formula & space group & system & functional & calculated band gap Eg [eV] \\
\hline
ordered BeBr1.5Cl0.5 & P1 & - & HSE06+D3 & 6.75 \\
ordered Ga0.25Al0.75P0.5Sb0.5 & R3m & sheared by +2.4% between the [11-20] and [1-100] axes & DFT-HSE06 & 0.44 \\